Calculated properties

We ran PBE on rutile VO2 [P42/mnm] ([001] axis strained uniaxially by +2.4%) and found that its calculated band gap E_g is 0.00 eV. In the lab, unstrained VO2 (monoclinic) shows a band gap of 0.7 eV (semiconducting phase below 68 C).
When LaIn3 [Pm-3m] is calculated with PET-OMAD-S (machine-learned potential), the atomic volume is 26.0 Å³/atom.